Calculated properties

## dissociation of adsorbed N2O to adsorbed NO and N on Ir(111) with 3.1 preadsorbed acetylacetonate ligands per nm², 1.61 nm² cell, acac: acetylacetonate
optB88-vdW//rev-vdW-DF2 results
remark: not checked against measurements; an adsorbed state may be short-lived; the layer rearranges into a lower form than its reference; the layer has a lower arrangement that the search missed; the search may have missed a lower arrangement of the layer
reaction energy (each species adsorbed separately): -0.61 eV

## amorphous SiO2 surface with 4.1 OH groups per square nanometer, reaction O-H* + O-Ti(OEt)3* → (O)2Ti(OEt)2* + EtOH (later ligand exchange; following O-H* + Ti(OEt)4 → O-Ti(OEt)3* + EtOH; the grafted Ti is bonded to one O of the surface), cell area 1.45 nm²
HSE06-D3(BJ)//r2SCAN+rVV10 results
remark: not checked against measurements; may be largely strain; one patch of a glass that a learned potential made
reaction energy (to the separated products): 1.17 eV
reaction energy (to the adsorbed products, before desorption): 0.23 eV
desorption energy of the gaseous product: 0.94 eV

## CCCC(a) → CCC(a) + C(a), RuAl(110), Al/Ru termination
rev-vdW-DF2 results
remark: not checked against measurements
reaction energy (each species adsorbed separately): -0.07 eV

## the reaction CH3CH2OH* → CH2CH2OH* + H* on Rh(111) precovered with 2.5 Me-amd per nm², 1.57 nm² cell, Me-amd: N,N'-dimethylacetamidinate
RPBE//rev-vdW-DF2 results
remark: not checked against measurements
reaction energy (each species adsorbed separately): 0.77 eV

## reaction Cu(dmap)2* + H* → Cu(dmap)* + Hdmap* on Al/Cu-terminated θ-CuAl2(101), Hdmap: 1-dimethylamino-2-propanol, dmap: 1-dimethylamino-2-propoxide
optB88-vdW//rev-vdW-DF2 results
remark: this method puts whole depositions too far uphill; a bond is so stretched that an adsorbate may be little more than its pieces
reaction energy (each species adsorbed separately): -0.35 eV

## otherwise H-covered Si(110), reaction Ga(CH3)2* + H* → GaCH3* + CH4(g) (elimination from an adsorbed fragment; the group's CH3 leaves with the other site's H, and its Ga atom bonds to that site) at two bonded surface atoms (Si-Ga(CH3)2 and Si-H), 1.25 nm² cell
HSE06-D3(BJ)//r2SCAN+rVV10 with a CCSD(T) cluster correction results
remark: not checked against measurements
reaction energy (to the separated products): 1.14 eV
reaction energy (to the adsorbed products, before desorption): 0.99 eV
desorption energy of the gaseous product: 0.15 eV